{"formula": "monoclinic InGaSSe", "sg": "Cm, monoclinic", "case": "2D form, number of layers: 1", "xc": "HSE06@PBE", "theoretical smallest direct gap [eV]": 3.071}
{"formula": "tetragonal MgSc5Zn4", "sg": "P4/mmm, tetragonal", "xc": "PET-OMat-S (machine-learned potential)", "lowest optical phonon at the zone centre (negative if imaginary) [cm⁻¹]": 64.34}
{"formula": "Cd3HgS3Se", "sg": "Cm", "case": "(010) surface, 6.3 Å film", "xc": "HSEsol", "theoretical smallest direct gap [eV]": 2.544}
{"formula": "A15 Ta3Sn", "case": "Ge_Sn, site fraction 1/8", "xc": "DFT-r2SCAN", "lattice constant a [Å]": 5.276, "mean distance from the doped site to its 12 nearest neighbours [Å]": 2.885, "change in volume per atom [%]": -0.972}
{"formula": "orthorhombic HfPtSi", "sg": "Pnma, orthorhombic", "case": "Fe_Si, site fraction 1/8", "xc": "DFT-HSE06", "remark": "doubtful: the moment doesn't fit the electron count, so bands are partly filled on this k-mesh", "theoretical gap between filled and empty levels [eV]": 0.000, "net spin moment of the cell [μB]": 2.25, "largest spin moment on one atom [μB]": 2.969}
{"formula": "HfTiMoCu", "sg": "P4mm", "case": "(110) surface, 4.6 Å film", "xc": "DFT-r2SCAN", "work function [eV]": 4.20}
{"formula": "tetragonal Sc2VPt9", "sg": "P4/mmm, tetragonal", "case": "neutral C_i, 24-site supercell", "xc": "TASK", "density of states within about 0.4 eV of the Fermi level [states/eV per atom]": 0.543, "spin polarisation near the Fermi level [%]": 34.71, "largest spin moment on one atom [μB]": 1.521}
{"formula": "Sc2FeC2", "sg": "C2/m", "case": "(010) surface, 9.2 Å film", "xc": "r²SCAN+rVV10", "net moment [μB/atom]": 0.46}